First-principles data

| crystal | symmetry | functional | result |
|---|---|---|---|
| tetragonal HfP2 | P4/nmm, #129 | PBEsol | heat of formation -1.0 eV/atom |
| Ba3I2F4 | I4/mmm | r²SCAN | atomic volume 27 Å^3/atom |